Computed values

Task: estimate the MACE-MPA-0 (machine-learned potential) result for FeNi5 in C2/m (remark: without LO-TO splitting).
Answer: top zone-centre optical mode 274 1/cm

Task: estimate the rVV10 result for C7H4Cl2O in P2_1 (P = 2 GPa) (remark: without LO-TO splitting).
Answer: top zone-centre optical mode 3147 1/cm

Task: estimate the MACE-MPA-0 (machine-learned potential) result for CdZnAsH in R-3m (remark: without LO-TO splitting).
Answer: top zone-centre optical mode 1500 1/cm

Q: What does SevenNet-0 (machine-learned potential) give for NaTiHfTe4 in Cm (remark: without LO-TO splitting)?
A: The top zone-centre optical mode is 182 1/cm.

Q: What does PET-OMat-S+D3(BJ) (machine-learned potential) give for Hf3Zr2SSe9 in P3m1 (remark: without LO-TO splitting)?
A: The top zone-centre optical mode is 298 1/cm.

Q: What does DFT (PBEsol) give for TiCo4Ge3 in I4/mmm (remark: without LO-TO splitting)?
A: The top zone-centre optical mode is 278 1/cm.

Q: What does SevenNet-l3i5 (machine-learned potential) give for Fe3In in Fm-3m (remark: without LO-TO splitting)?
A: The top zone-centre optical mode is 232 1/cm.

Q: What does PET-OMAD-S (machine-learned potential) give for Ag5In4 in I4/mmm (remark: without LO-TO splitting)?
A: The top zone-centre optical mode is 154 1/cm.

Q: What does optPBE-vdW give for MgSc2SnO6 in P-6m2 (remark: without LO-TO splitting)?
A: The top zone-centre optical mode is 691 1/cm.

Task: estimate the DFT (PBEsol) result for ScAg2InS4 in P2/m (remark: without LO-TO splitting).
Answer: top zone-centre optical mode 381 1/cm

Task: estimate the DFT (PBEsol) result for CrNi3 in Pmmm (remark: without LO-TO splitting).
Answer: top zone-centre optical mode 294 1/cm

Task: estimate the MACE-MPA-0 (machine-learned potential) result for Zr6IrCo in I4/mmm (remark: without LO-TO splitting).
Answer: top zone-centre optical mode 173 1/cm

Q: What does PET-OMat-S (machine-learned potential) give for MgHg3S3Te in P3m1 (remark: without LO-TO splitting)?
A: The top zone-centre optical mode is 318 1/cm.

Q: What does DFT (PBEsol) give for AgAlSiSe4 in I-4 (remark: without LO-TO splitting)?
A: The top zone-centre optical mode is 414 1/cm.

Q: What does PET-OMat-S (machine-learned potential) give for Sr4Se3 in R-3m (remark: without LO-TO splitting)?
A: The top zone-centre optical mode is 166 1/cm.

Task: estimate the r2SCAN meta-GGA result for MoAu7 in P-6m2 (remark: without LO-TO splitting).
Answer: top zone-centre optical mode 175 1/cm

Task: estimate the PET-OMat-S (machine-learned potential) result for UPt4Cd in F-43m (remark: not the ground state; without LO-TO splitting).
Answer: top zone-centre optical mode 242 1/cm

Q: What does HSE06 hybrid DFT give for LiSc4Ru2 in R-3m (remark: without LO-TO splitting)?
A: The top zone-centre optical mode is 412 1/cm.

Q: What does MACE-MPA-0 (machine-learned potential) give for barium lithium orthosilicate (Li2BaSiO4) in I-42m (remark: without LO-TO splitting)?
A: The top zone-centre optical mode is 828 1/cm.

Q: What does PET-OMat-S (machine-learned potential) give for LaNiGeN in P4/nmm (remark: without LO-TO splitting)?
A: The top zone-centre optical mode is 586 1/cm.

Task: estimate the SevenNet-l3i5 (machine-learned potential) result for In3BN2As2 in Cm (remark: without LO-TO splitting).
Answer: top zone-centre optical mode 991 1/cm

Task: estimate the MACE-MPA-0 (machine-learned potential) result for V3NP in I4/mcm (remark: without LO-TO splitting).
Answer: top zone-centre optical mode 593 1/cm

Task: estimate the PET-OMat-S (machine-learned potential) result for Co3CuInBi in P3m1 (remark: without LO-TO splitting).
Answer: top zone-centre optical mode 210 1/cm

Task: estimate the PET-OMat-S (machine-learned potential) result for Mg2BeCd2HgS6 in Pm (remark: without LO-TO splitting).
Answer: top zone-centre optical mode 519 1/cm

Q: What does r2SCAN+D3(BJ) give for CF3I in Cmce (P = 1 GPa) (remark: without LO-TO splitting)?
A: The top zone-centre optical mode is 1174 1/cm.

Task: estimate the optB88-vdW result for InBN2 in R3m (remark: without LO-TO splitting).
Answer: top zone-centre optical mode 1134 1/cm

Q: What does DFT (PBEsol) give for Sr2CuPAs in Cmc2_1 (remark: without LO-TO splitting)?
A: The top zone-centre optical mode is 341 1/cm.

Q: What does PBEsol+D3 give for Mg2SnSiN4 in I-4 (remark: without LO-TO splitting)?
A: The top zone-centre optical mode is 780 1/cm.

Task: estimate the PET-MAD-S 1.6 (machine-learned potential) result for Nb4Ir3Pt in P2/m (remark: without LO-TO splitting).
Answer: top zone-centre optical mode 241 1/cm

Q: What does rVV10 give for C12H36Cl12O6S6Tc3 in P-1 (remark: without LO-TO splitting)?
A: The top zone-centre optical mode is 3094 1/cm.

Q: What does DFT (PBEsol) give for Y3Ir3Sn in Cmcm (remark: without LO-TO splitting)?
A: The top zone-centre optical mode is 204 1/cm.

Q: What does HSE06 hybrid DFT give for Al8Pb in I4/mmm (remark: without LO-TO splitting)?
A: The top zone-centre optical mode is 283 1/cm.